Simulation summary

When monoclinic NiWO$_4$ (nickel tungsten oxide) (P2/c) (-0.75% strain applied along the [001] axis) is calculated with PBEsol, the total magnetic moment per atom is 0.3 μB/atom.